DFT results

| crystal | case | method | remark | mean Bader charge before the modification (surface Ru bonded to 1 S of the added atoms) [e] | mean Bader charge after the modification (surface Ru bonded to 1 S of the added atoms) [e] | mean length of the intact back bonds to Ru before the modification (surface Ru bonded to 1 S of the added atoms) [Å] | mean length of the intact back bonds to Ru after the modification (surface Ru bonded to 1 S of the added atoms) [Å] |
|---|---|---|---|---|---|---|---|
| initially bare Ru(10-10), after adsorbing 2.2 S per nm² | 0.92 nm² cell | r2SCAN+rVV10 | r2SCAN+rVV10's magnetism here may be an artefact | -0.04 | 0.09 | 2.635 | 2.652 |